| Crystal | Space group | Case | Theory | Remark | Result |
|---|---|---|---|---|---|
| β-silicon nitride | P6_3/m | interstitial Si (Si(i)), total spin moment of 1 μB in the +1 charge state and 0 μB in the 0 charge state | HISS | the spin is unsure; this method missed its lab check | donor level (1+/0) above Ev 4.15 eV; donor level (1+/0) below Ec 2.48 eV |
| ZB indium phosphide | - | Sn substituting for P (Sn(P)) | r2SCAN+rVV10 with HSE06 band edges + a polaron self-interaction correction | may be too deep; a charge may not be stable; this method missed its lab check | acceptor level (0/1-) above Ev 0.67 eV; acceptor level (0/1-) below Ec 0.74 eV |
| polar orthorhombic zirconia | - | Pt substituting for Zr (Pt(Zr)) | HSE06 | spin-orbit coupling matters here, and is left out; less sure for a partly filled d or f shell; the carriers may be the host's own; a charge may not be stable; the host's gap may be too narrow | double donor level (2+/1+) above Ev 0.34 eV; double donor level (2+/1+) below Ec 5.19 eV |
| A-type lanthanum oxide | - | La vacancy defect (Vac(La)), total magnetization (μB): 0 for q = -1, 1 for q = -2, metastable minimum for q = -2 | DD-r2SCAN | one charge is never the lowest (negative U) | double acceptor level (1-/2-) above Ev 2.42 eV; double acceptor level (1-/2-) below Ec 3.61 eV |
| wurtzite zinc oxide | P6_3mc | Sb substituting for Zn (Sb(Zn)) | r2SCAN with HSE06 band edges | an unsure finite-size correction; the host's gap may be too narrow | triple donor level (3+/2+) above Ev 1.03 eV; triple donor level (3+/2+) below Ec 1.51 eV |
| YAl3N4 | Cm | Sb on Al's site, an ordered alloy, on the 2a site with 4 N neighbours at a mean 1.96 Å | r2SCAN with HSE06 band edges | the host's gap may be too narrow | transition level (0/2-) above Ev 2.87 eV; transition level (0/2-) below Ec 0.84 eV |
| Pt adatom on free-standing monolayer 2H-MoSe2 | - | - | HSE06 | the defect holds the carrier little better than the perfect sheet does; such values missed their lab check | acceptor level (0/1-) above Ev 2.15 eV; acceptor level (0/1-) below Ec -0.18 eV; ε(0/-1) − E_vac -3.57 eV |
| tetragonal barium titanate | P4mm | Zn substituting for Ba (Zn(Ba)) | HSE06 | the perfect host is probably unstable at 0 K; a charge may not be stable; the carriers may be the host's own; the host's gap is unsure | transition level (4+/3+) above Ev 0.20 eV; transition level (4+/3+) below Ec 3.17 eV |
| W_S point defect in suspended monolayer 2H-MoS2 | - | - | r2SCAN+rVV10 with spin–orbit coupling | such values missed their lab check | acceptor level (0/1-) above Ev 1.69 eV; acceptor level (0/1-) below Ec 0.04 eV; ε(0/-1) − E_vac -4.43 eV |
| C (carbon) | Fd-3m | substitutional Hf dopant (Hf(C)) | G0W0 from r2SCAN + r2SCAN relaxation energies | not converged with the cell's size; spin-orbit coupling matters here, and is left out; less sure for a partly filled d or f shell; the host's gap may be too narrow; not checked against measurements | acceptor level (0/1-) above Ev 5.35 eV |
| rhombohedral YOF | R-3m | Zr on Y's site | r2SCAN with HSE06 band edges | less sure for a partly filled d or f shell; a charge may not be stable; the carriers may be the host's own; the host's gap may be too narrow; this method missed its lab check | triple acceptor level (2-/3-) above Ev 6.44 eV; triple acceptor level (2-/3-) below Ec 0.20 eV |
| O_i defect in amorphous In-Ga-Zn oxide, cation ratio In:Ga:Zn = 2:1:1 | - | at a site where it rests at charge 0 as a peroxide ion, with O bonded to In at 2.19 Å, In at 2.19 Å, and O bonded to Zn at 1.94 Å, Zn at 2.04 Å | r2SCAN | a learned potential made the glass; not checked against measurements, and a related check on crystals missed; one site in one model | transition level (0/2-) above Ev 0.45 eV |
| W-site Nb paired with a neighbouring Se vacancy in free-standing ML 2H-WSe2 | - | - | HSE06 | depends on the cell's size; such values missed their lab check | donor level (1+/0) above Ev -0.27 eV; donor level (1+/0) below Ec 2.34 eV; ε(+1/0) − E_vac -5.74 eV |
| zincblende silicon carbide | - | Sc substituting for C (Sc(C)) | DD-RSH-CAM | less sure for a partly filled d or f shell; a charge may not be stable; this method missed its lab check | transition level (4+/3+) above Ev 0.26 eV; transition level (4+/3+) below Ec 2.19 eV |
| bixbyite indium oxide | - | Rh substituting for In (Rh(In)), lowest formation energy configuration for each q | HSE06 | not checked against measurements | donor level (1+/0) above Ev 1.39 eV; shift per unit pressure of the (+1/0) defect level measured from the valence band edge, ET − EV 0 meV/GPa; pressure coefficient of the depth of the (+1/0) charge transition level below the conduction band edge 37 meV/GPa |
| molybdenum occupying an interior nitrogen site in suspended monolayer MoSi2N4 | - | - | dielectric-dependent range-separated hybrid r2SCAN | such values missed their lab check | donor level (1+/0) above Ev 0.49 eV; donor level (1+/0) below Ec 2.36 eV; ε(+1/0) − E_vac -5.54 eV; acceptor level (0/1-) above Ev 2.24 eV; acceptor level (0/1-) below Ec 0.61 eV; ε(0/-1) − E_vac -3.79 eV |